First-principles data

Within r2SCAN meta-GGA, CsMg2Zn2P3 (space group P-4m2) is found to have an energy separation ΔE to the next valence band of 0.00 eV.

Within r2SCAN+rVV10, CsTlI4 (space group P21/c) is found to have an energy separation ΔE to the next valence band of 0.00 eV.

ordered In0.2Al0.8Sb (space group Imm2) was studied in r2SCAN+rVV10, where its energy separation ΔE to the next valence band equals 0.00 eV.

C17H16ClN2O2P (space group P-1) was studied in r2SCAN+rVV10, where its energy separation ΔE to the next valence band equals 0.15 eV.

C26H34Cl2N6O4 (space group P-1) was studied in r2SCAN+rVV10, where its energy separation ΔE to the next valence band equals 0.08 eV.

Within r2SCAN+rVV10, K3SbBr6 (space group P21/c) is found to have an energy separation ΔE to the next valence band of 0.00 eV.

Within r2SCAN meta-GGA, CaBeSi2O6 (space group C2/c) is found to have an energy separation ΔE to the next valence band of 0.00 eV.

Within r2SCAN+rVV10, AgAlI4 (space group I-4) is found to have an energy separation ΔE to the next valence band of 0.00 eV.

AcAlSeO6 (space group P312) was studied in r2SCAN meta-GGA, where its energy separation ΔE to the next valence band equals 0.15 eV.

Within r2SCAN+rVV10, LuHI2 (space group P63/mmc) is found to have an energy separation ΔE to the next valence band of 0.29 eV.

Within r2SCAN+rVV10, Ca5CdSe6 (space group C2/m) is found to have an energy separation ΔE to the next valence band of 0.00 eV.

FrInP2S7 (space group C2) was studied in r2SCAN+rVV10, where its energy separation ΔE to the next valence band equals 0.21 eV.